Simulation summary

formula, system, functional, remark, result
"GaMe3 adsorbed on AlN(0001), with NH2 on three in four of the top Al atoms and NH3 on the rest", "molecular adsorbate, areal density 1.00 nm⁻²", rev-vdW-DF2//r²SCAN+rVV10, not checked against measurements; the slab has an unscreened polarization field, adsorption energy (negative if bound) -0.62 eV
BH2OCH(CH2N(CH3)2)(CH3) on Ni(111), -, rev-vdW-DF2, this method missed its lab check, "adsorption energy (negative if bound) -1.73 eV; formation energy (against BH3(g), H2O(g), CH4(g), NH3(g) and H2(g)) 0.88 eV"
AlH3(N(CH3)3) adsorbed on Al/Ni-terminated NiAl(110) precovered with 8.5 CO per nm², simulation cell of 0.94 nm² in the surface plane, RPBE//rev-vdW-DF2, the same calculation in rev-vdW-DF2 missed its lab check on clean surfaces, adsorption energy (negative if bound) 0.87 eV; change in adsorption energy from the clean surface (positive if weaker) 1.92 eV
"H2S on the clean TiN(111) surface, Ti-terminated", "molecular adsorbate, areal density 1.08 nm⁻²", vdW-DF2, "the same calculation in r2SCAN+rVV10 missed its lab check; at best metastable, as a reacted form is lower in r2SCAN+rVV10", adsorption energy (negative if bound) -1.00 eV